Formula	Space group	System	Functional	Remark	a_iso(⁹¹Zr) [MHz]
monoclinic ZrO2	P21/c	Cl on O's site next to a vacancy of O, charge 0, spin 1/2, on the O site with 3 Zr at a mean 2.09 Å and the O site with 3 Zr at a mean 2.09 Å, about C1 symmetry, nucleus: Zr with 7 O at 2.06 to 2.25 Å, 3.36 Å from the atom with the most spin	r²SCAN on HSE06 geometries	hardly checked against measurements for such a metal; much of the isotropic part may be the PAW potential's error; the isotropic part is numerically unsure by about 3 MHz; the orbital term is left out, and may be large; the isotropic part lacks core polarization; in a test radical the isotropic part was over 25% off the all-electron value	-3.49